DFT results

| Formula | Space group | Case | Method | Remark | Result |
|---|---|---|---|---|---|
| a-SiO2 slab with 4.1 surface OH per nm² | - | reaction O-H* + Hf(MeCp)2Me(OMe) → O-Hf(MeCp)2Me* + MeOH (Hf(MeCp)2Me(OMe) = methoxo(methyl)bis(methylcyclopentadienyl)hafnium) at a full inhibitor layer of butylphosphonic acid (bound by BuPO3H2 + OH* → PC4H10O3* + H2O; 3.4 per nm²), less one molecule per cell,, A = 1.45 nm², P = 10 Pa | transition-state theory on rev-vdW-DF2//r²SCAN+rVV10 | not checked against measurements; a spectator ligand has slipped on or left its metal; from a constrained structure, not a true saddle; one patch of a glass that a learned potential made; the slab has a lower form; with estimated vibrations | log k (base 10, k in s⁻¹) for the surface reaction from the adsorbed state at 250 °C -5.7 |
| InGaZnO4 (indium gallium zinc oxide) | P2/m | Al_Zn-Mg_Zn complex, Ga and Zn ordered in rows, charge +1, atom: O with 1 Al at 1.79 Å, 1 Ga at 1.92 Å and 1 Mg at 2.00 Å, 1.8 Å from the defect | PBEsol ΔSCF on r²SCAN geometries | such values missed their lab check | O 1s BE shift referenced to the same crystallographic site in the pristine host 0.52 eV; O 1s core-level binding energy shift relative to the average over O sites in the perfect crystal 0.61 eV |